With DFT-r2SCAN, we obtain for a fluorine–strontium defect pair (F_O–Sr_Hf) in ordered Hf₀.₅Zr₀.₅O₂ [Pc, monoclinic] (polar orthorhombic phase, Hf and Zr in alternate (001) planes, charge -1, on the O site with 2 Hf at 2.04 to 2.13 Å and 1 Zr at 2.17 Å, atom: Zr with 6 O at 2.03 to 2.32 Å and 1 F at 2.15 Å, 2.1 Å from the defect) a ground-state q_Bader(Zr) of 2.67 e and a defect-induced change in the Bader charge on zirconium of 0.00 e.
Calculations on a surface Zr atom (bonded to 6 O, and to F of the adsorbate; 1.6 Å below the adsorbate-free surface's top heavy atom) beside intact adsorbed BF3 on (1̄11)-oriented monoclinic ZrO₂ after surface hydroxylation (4.5 × 10¹⁴ OH/cm² in bridging sites) (adsorbed at an areal density of 0.75/nm²) with r2SCAN on r2SCAN+rVV10 geometries (remark: a bond of the surface opens) yield a ground-state partial charge on Zr from Bader analysis of 2.65 e and an atoms-in-molecules (AIM) charge on Zr with the core vacancy present and its charge counted of 2.71 e.
Calculations on a Zr atom (in a molecule with no bond to the surface; bonded to 4 N) of intact adsorbed Zr(NEtMe)4 on β-Si₃N₄(0001) surface with 6.0 NH₂ and 6.0 NH groups per nm² (adsorbed at an areal density of 0.67/nm²) with r2SCAN on r2SCAN+rVV10 geometries yield a ground-state partial charge on Zr from Bader analysis of 2.33 e, an atoms-in-molecules (AIM) charge on Zr with the core vacancy present and its charge counted of 2.22 e and a screening electrons gained by the adsorbate with the core hole (Bader count, which overstates charge transfer) of 0.07.
Calculations on an added Zr atom in a-Ta₅₀Si₂₀N₃₀ (largest-void insertion with ionic relaxation, mean of the per-site values) with DFT-r2SCAN (remark: a learned potential made the glass) yield an electrons lost by Zr at the lowest-barrier hop's transition state (Bader analysis) of 1.61 e, a volume assigned to zirconium by Bader partitioning at the transition state of the lowest-activation-energy hop of 13.3 Å^3, a magnetic moment of Zr at the saddle point of the lowest-barrier hop of 0 Bohr magnetons and a Zr nearest-neighbor distance in the transition state of the easiest hop of 2.14 Å.
With DFT-r2SCAN, we obtain for Zr migration by the vacancy mechanism in TaN [P-62m] (on Ta's site, paired with a vacancy of Ta) a Bader atomic charge of zirconium in the transition-state configuration of 2.04 e, a Zr magnetic moment at the saddle point of 0 Bohr magnetons, a transition-state relaxation volume of 3.0 Å^3 and a minimum Zr-N distance at the transition state of 2.17 Å.
Calculations on an added Zr atom in a-TaC (largest-void insertion with ionic relaxation, mean of the per-site values) with DFT-r2SCAN (remark: a learned potential made the glass) yield an electrons lost by Zr at the lowest-barrier hop's transition state (Bader analysis) of 1.60 e, a volume assigned to zirconium by Bader partitioning at the transition state of the lowest-activation-energy hop of 13.2 Å^3, a magnetic moment of Zr at the saddle point of the lowest-barrier hop of 0 Bohr magnetons and a Zr nearest-neighbor distance in the transition state of the easiest hop of 2.16 Å.
With r2SCAN on r2SCAN+rVV10 geometries, we obtain for a Zr atom (in C9H17N2Zr; bonded to 2 N and 5 C, and to 2 F of the surface) of reacted ZrCp(NMe2)3 (split into C9H17FN2Zr (with F from the slab, on F) and C2H6N (on Si)) on (2×1)-reconstructed Si(100) surface with each dimer atom capped by one F (adsorbed at an areal density of 0.85/nm²) (remark: other products may be lower) a ground-state partial charge on Zr from Bader analysis of 2.34 e, an atoms-in-molecules (AIM) charge on Zr with the core vacancy present and its charge counted of 2.25 e and a screening electrons gained by the adsorbate with the core hole (Bader count, which overstates charge transfer) of 0.18.
With r2SCAN+rVV10, we obtain for single Zr atom on freestanding monolayer 1H-MoTe₂ with an O_Te substitutional defect in the upper face (adsorbed from above) a Bader charge on the Zr atom of 1.51 e, a minimum Zr–O distance of 2.05 Å, a minimum Zr–Mo distance of 2.66 Å and a minimum Zr–Te distance of 2.74 Å.